DFT results

At the transition-state theory on rev-vdW-DF2//r2SCAN+rVV10 level, the reaction AlMe2(OiPr) → AlMe(OiPr)* + Me* (AlMe2(OiPr) = isopropoxodimethylaluminium) at a full inhibitor layer of bis(dimethylamino)dimethylsilane (bound by SiMe2(NMe2)2 → SiC6H17N2* + ½ H2; 1.9 per nm²), less one molecule per cell, on clean ruthenium (0001) surface (in-plane cell area 1.57 nm², pressure of the gas 10 Pa) (remark: not checked against measurements; from a constrained structure, not a true saddle; with estimated vibrations) shows an Arrhenius activation energy at 250 °C, relative to the adsorbed state of 0.07 eV, a log10 of the first-order rate constant for reaction of the adsorbed species, in s⁻¹, at 250 °C of 12.4, a log10(k_rev/s⁻¹) at 250 °C of 12.1 and a log10 of the one-way (forward) rate per site in s⁻¹ at 250 °C, with no reverse reaction of 4.3.

At the CCSD(T)//ωB97X-D3(BJ) level, the gas-phase dissociative ionization e⁻ + HfMeCl → HfMe⁺ + Cl + 2 e⁻ (remark: not checked against measurements; spin-contaminated) shows a thermodynamic energy threshold E_thr at 0 K of 11.60 eV.

According to r2SCAN-D4//ωB97X-D3(BJ), the gas-phase dissociative ionization e⁻ + AsHPh → AsH + Ph⁺ + 2 e⁻ (remark: not checked against measurements) has a thermodynamic energy threshold E_thr at 0 K of 11.21 eV.

At the r2SCAN + harmonic transition-state theory level, an O vacancy near the interface of amorphous HfO2 on amorphous SiO2 (1.2 Å into the amorphous HfO2 from interface 1, total charge +2, reaction: H in the O vacancy + H on a nearby anion → the vacancy + H2) (remark: one path at one site in one model; an end point may not be fully relaxed; may include a change elsewhere in the stack; the path dips below its start; the reactants have a lower arrangement; only H's modes are counted; no tunnelling; not checked against measurements) shows a k_H/k_D for the forward reaction at 125 °C of 3.8 and a k_H/k_D for the forward reaction at 400 °C of 2.4.

At the HSE06 on r2SCAN geometries level, a Zn atom (with a share of the trapped electrons; neighbours O at 1.92 and 1.93 Å; nearest metal In at 2.51 Å; 4.99 Å from the defect) at interstitial H (charge -1; as a hydroxyl; nearest metals Ga at 2.4 Å, In at 2.5 Å, Zn at 2.7 Å, In at 2.9 Å and In at 3.0 Å) in low-density amorphous InGaZnO4 (4.75 g/cm³) (remark: such values missed their lab check; a learned potential made the glass; metals trap two of the electrons, and in HSE06 such forms are almost never as stable as charge +1) shows a ⁶⁷Zn quadrupole coupling C_Q (eQV_zz/h) of 43.1 MHz and a quadrupole asymmetry parameter η of 0.10.

According to transition-state theory on r2SCAN+rVV10, the reaction Si-C + NH3 → Si-NH2 + H-C of one molecule with one Si-C bond in amorphous SiCN:H with a hydrogen content of 39 at.% (simulation cell Si36N22C28H54) (1.96 Å bond selected for a low-energy activated complex, first shell of 1 N and 3 C for the attacked Si, 1 H and 3 Si for the leaving C, Si–C–neighbor angles 102°, 111°, 121°) (remark: not checked against measurements; the glass is a bond-switching model; no tunnelling or back reaction) has a log10 of the pre-exponential factor in s⁻¹ at 25 °C, including the zero-point contribution of 11.4, a log₁₀ k (k in s⁻¹, from the reactant complex, 400 °C) of 4.8, a log10 of the rate in s⁻¹, normalized per bond, at the equilibrium gas loading for 1 bar and 400 °C of 0.4, a log10 of the pre-exponential factor in s⁻¹ at 400 °C, including the zero-point contribution of 11.4, a log₁₀ k (k in s⁻¹, from the reactant complex, 900 °C) of 7.6 and a log10 of the rate in s⁻¹, normalized per bond, at the equilibrium gas loading for 1 bar and 900 °C of 2.5.

According to r2SCAN+rVV10, the chlorine interstitial in InP has a QTAIM charge of the Cl atom with the defect in the +1 charge state of -0.60 e and a QTAIM charge of the Cl atom with the defect in the -1 charge state of -0.74 e.

At the BEEF-vdW on rescaled rev-vdW-DF2 geometries level, the Si-terminated PtSi(011) surface with one Si atom at 1.9 Å depth replaced by Pt (indexed with b < a < c) (remark: the same calculation in rev-vdW-DF2 missed its lab check on pure metals) shows a formation energy of substitutional Pt on the Si site (referenced to the elemental solids) of 1.03 eV and a segregation energy ΔE_seg referenced to a like site 5.1 Å beneath the surface (negative values favour this site) of 0.03 eV.

At the r2SCAN+rVV10 level, Ge-doped antipolar o-ZrO2 (Pbca) with Ge on 6.25% of cation sites and 1.56% of O sites vacant without charge compensation (fully relaxed, single Zr30Ge2O63 SQS) (remark: not checked against measurements) shows an energy relative to the polar o-phase (Pca2_1) of -4.6 meV per formula unit.

At the HSE06 on r2SCAN+rVV10 geometries level, wurtzite AlN with Zn on 25% of the cation sites and Hf on 25% of the cation sites (stress-free, one quasi-random Al24Zn12Hf12N48 cell) (remark: this method missed its lab check) shows a theoretical energy gap (counting any defect levels) of 2.9 eV.

At the RPBE on r2SCAN+rVV10 geometries level, Pd single atom on pristine 1H-phase WSe2 monolayer, free-standing (remark: not checked against measurements) shows an energy barrier for passing through the monolayer from the landing site of 4.12 eV.

At the PBEsol + transition-state theory with r2SCAN vibrations level, the Al vacancy on Al/Sc-terminated L12 Al3Sc(211) (ideal cut, lowest-energy termination) (remark: the same calculation in r2SCAN missed its lab check on pure metals' adatoms) shows a log10 D of the defect itself, not weighted by its concentration, in cm²/s at 300 °C along [01-1] of -10.6, a log10 [δ_sD_s (cm³/s)] along [01-1], 100 °C, stoichiometric compound of -33.3, a log10 [δ_sD_s (cm³/s)] along [01-1], 300 °C, stoichiometric compound of -24.7 and a log10 [δ_sD_s (cm³/s)] along [01-1], 400 °C, stoichiometric compound of -22.3.

At the RPBE level, an iron dopant on a titanium site in rock-salt TiC (#225) (remark: not checked against measurements) shows an Ω_rel of -3.6 Å3, a m_loc (solute) of 1.9 μ_B, a defect-induced change in total magnetic moment of 2.2 μ_B, a slope of the defect formation energy versus biaxial strain in the (001) plane (tensile positive) of 80 meV/% and a strain coefficient of the formation energy for uniaxial stress along [100], tension positive of 32 meV/%.

According to DFT-PBEsol, the hydrogen interstitial next to the fluorine interstitial in Ge (at the experimental lattice parameters, charge state 0, C_3v symmetry) (remark: the structure may be metastable in r2SCAN) has a minimum H-Ge bond distance at the defect in the 64-site cell with one k-point of 1.572 angstrom and a F-Ge bond distance at the defect in the 64-site cell with one k-point of 1.919 angstrom.

At the transition-state theory on r2SCAN+rVV10 (no better than guessing on published processes) level, the initial uptake of HfCl4 after the inhibitor butyltrihydroxysilane (100 Pa; a layer with a one-molecule gap in each cell wherever it stays) on bare W(110) surface relative to amorphous SiO2 with 4.1 OH nm⁻² (gas-phase precursor at a pressure of 10 Pa) (remark: this method missed its lab check on sticking probabilities; first steps on ideal surfaces, not a film's selectivity; one patch of a glass that a learned potential made; the slab has a lower form; this approach missed its lab check on selectivity; uptake on SiO2 may be too high; uptake on W(110) is rough) shows a log10 of the uptake rate ratio of W(110) to SiO2 at 150 °C of -7.1, a log10 of the uptake rate ratio of W(110) to SiO2 at 250 °C of -6.8 and a log10 of the uptake rate ratio of W(110) to SiO2 at 350 °C of -6.5.

At the one-shot HSE06 on r2SCAN+rVV10 orbitals and geometries level, a vacuum-separated HfO2 (100) slab containing 6 cation planes and constructed from the non-centrosymmetric orthorhombic structure (space group Pca2_1) (top and bottom surfaces each with 1 NH replacing oxygen per 25 Å² cell, polar direction c) (remark: not checked against measurements) shows a surface energy σ (mean of both faces, relative to the crystal and free NH3 and H2O at 0 K) of 2.2 J/m², a formation energy relative to bulk monoclinic P21/c and gas-phase NH3 and H2O at 0 K of 638.2 meV per cation, an E_rel of the parent crystal (reference: bulk monoclinic P21/c) of 71.9 meV per cation and an energy per O-to-NH exchange on the clean film by reaction with NH3 and loss of H2O (products minus reactants) of 0.984 eV.

According to DFT (r2SCAN), a mercury dopant on an aluminum site in α-Al2O3 (lowest-energy structure taken separately for each charge) (remark: the supercell may bias an open shell's anisotropy; not checked against measurements) has a lowest principal value of the elastic dipole tensor for q = +1, E_F = E_VBM (positive = expansive) of 17.9 eV, an elastic dipole tensor, middle principal component, q = +1, E_F at VBM, positive if the defect expands the lattice of 17.9 eV and a largest principal elastic dipole component, q = +1, Fermi level referenced to and set at the VBM (positive sign for lattice dilation) of 22.9 eV.

According to LAK on r2SCAN geometries, an O atom (bonded to 3 In and 1 Ga; to 3 In without the defect; 3.72 Å from the defect) at an O vacancy (charge +2; the missing O was bonded to 1 In and 2 Ga; nearest metals Ga at 2.0 Å, In at 2.1 Å, Ga at 2.3 Å, Zn at 2.7 Å and In at 3.4 Å) in amorphous multicomponent oxide with In, Ga and Zn cations in a mole ratio of 3:1:1 (remark: such values missed their lab check; a learned potential made the glass) has a ¹⁷O quadrupole coupling C_Q (eQV_zz/h) of 1.47 MHz.

At the transition-state theory on optB88-vdW//r2SCAN+rVV10 (no better than guessing on published processes) level, the initial uptake of tetrakis(dimethylamido)molybdenum after the inhibitor (dimethylamino)trimethylsilane (100 Pa; a layer with a one-molecule gap in each cell wherever it stays) on clean Mo(110) vs. a-Si3N4 bearing 4.3 NH2/nm² and 4.3 NH/nm² (gas-phase precursor at a pressure of 10 Pa) (remark: r2SCAN+rVV10 missed its lab check on sticking probabilities; first steps on ideal surfaces, not a film's selectivity; one patch of a glass that a learned potential made; the reference surface relaxed to a lower form; the slab has a lower form; this approach missed its lab check on selectivity; uptake on Mo(110) may be too high) shows a log10 of the uptake rate ratio of Mo(110) to Si3N4 at 150 °C of 3.6, a log10 of the uptake rate ratio of Mo(110) to Si3N4 at 250 °C of 4.2 and a log10 of the uptake rate ratio of Mo(110) to Si3N4 at 350 °C of 4.6.

According to PBE0-D3(BJ)//ωB97X-D3(BJ), the reaction LuI2(g) → LuI(g) + I(g) (remark: not checked against measurements) has a bond cleavage energy at 0 K of 3.22 eV.

At the r2SCAN+rVV10 level, iPrOH adsorbed on θ-TaN(0001), with a full layer of NH in the places of the next N (undissociated, 1.12 molecules/nm²) (remark: an idealized termination) shows a surface deformation energy of 0.05 eV, a deformation energy of the adsorbate of 0.01 eV, an E_int between the deformed adsorbate and surface of -0.58 eV and a non-local van der Waals contribution to the adsorption energy of -0.30 eV.

At the DFT (LDA) level, polar orthorhombic (Pca21) Hf0.5Zr0.5O2 ((001) film at -3% biaxial strain, one quasi-random Hf16Zr16O64 cell, uniform polarization reversal with the polar and spacer layers swapping roles) (remark: the same calculation in r2SCAN+rVV10 missed its lab check; real films switch at far lower fields) shows an intrinsic coercive field for forward switching, from the steepest slope of the energy path of 15.5 MV/cm and an intrinsic switching field from the maximum slope of the energy path, backward of 15.4 MV/cm.

At the LAK on r2SCAN geometries level, an In atom (bonded to 6 O and 1 H; to 7 O without the defect; 1.93 Å from the defect) at interstitial H (charge -1; as H on metal; nearest metals In at 1.9 Å, In at 1.9 Å, Ga at 2.5 Å, Ga at 2.6 Å and In at 3.2 Å) in indium gallium oxide (amorphous, 2 In per 1 Ga) (remark: such values missed their lab check, which had only other elements; a learned potential made the glass; usually not the lowest form at this charge; includes a lasting rearrangement of the glass) shows a ¹¹⁵In nuclear quadrupole coupling constant (C_Q) of -190 MHz.

At the PBEsol on HSE06 geometries level, a nitrogen dopant on an oxygen site next to a gallium dopant on a silicon site in alpha-quartz SiO2 (#154) (charge 0, spin 1, about C1 symmetry, nucleus: Si with 3 O at 1.59 Å and 1 N at 1.77 Å, 1.77 Å from the atom with the most spin) shows a site spin magnetisation (Voronoi-cell integration) of 0.010 electrons.